Calculated properties

At the HSE06 ΔSCF on r2SCAN+rVV10 geometries level, a surface Ge atom (bonded to 3 Ge, and to Cl of the adsorbate; 0.5 Å below the adsorbate-free surface's top heavy atom) beside reacted ClF3 (split into Cl (on Ge) and 3 × F (on Ge)) on Ge(100)-p(2×2) (clean, buckled dimers) (coverage 0.78 per nm²) (remark: a 3p hole stands in for the 3d one; other products may be lower) shows a core-level Ge 3d5/2 binding energy (from the vacuum level of the adsorbate-free surface, calibrated to one measured line) of 34.34 eV and a core-level Ge 3d5/2 binding-energy shift (relative to the substrate's own line) of 0.52 eV.
According to HSE06 ΔSCF on r2SCAN+rVV10 geometries, the hydrogen-passivated Si₀.₅Ge₀.₅(100)-2×1 surface (one H on each dimer atom) (remark: one random arrangement of the alloy; a 3p hole stands in for the 3d one) has a core-level Ge 3d5/2 binding energy (interior line, about 4 Å deep, from the vacuum level, calibrated to one measured line) of 33.68 eV.